Computed values

Within r²SCAN, La3NbO7 (C2221) is found to have a distance to the next valence band of 0.00 eV.